Simulation summary

Formula & Case & Theory & Remark & ⟨E⟩ − E$_{VBM}$ of the lowest majority-spin Ti d conduction-band level [eV] & Bottom of the lowest majority-spin Ti d level in the conduction band, above the valence band edge [eV] & top of the lowest Ti d level in the majority-spin channel of the conduction band above the valence band maximum [eV] & Electron occupancy of the lowest spin-up (majority) Ti d level in the conduction band [%] & Titanium share of the lowest majority-spin Ti d band in the conduction band [%] \\
\hline
GaN (space group P63mc) doped with 2.7×10²¹ cm⁻³ Ti (6.25% of the Ga sublattice) & neutral dopants in periodic images, cell of undoped host at r2SCAN, C$_{s}$, no SOC & LAK on r2SCAN geometries & not checked against measurements; another form is close in energy, and other methods may prefer it; dopant states pin the Fermi level, so the carrier count is an estimate & 3.21 & 3.10 & 3.43 & 95 & 84 \\
InAs (F-43m) at a substitutional Ti doping level of 5.6×10²⁰ cm⁻³ (In-site dopant fraction x = 3.12%) & q = 0 dopants in a periodic supercell, undoped-host r2SCAN+rVV10 lattice parameters, -42m site symmetry, scalar-relativistic & r2SCAN & not checked against measurements; another form is close in energy, and other methods may prefer it & 0.530 & 0.510 & 0.590 & 93 & 78 \\